Calculated properties

[ωB97X-D3(BJ)] gaseous Hacac, Hacac: acetylacetone (enol), acac: acetylacetonate: electric dipole moment = 3.23 D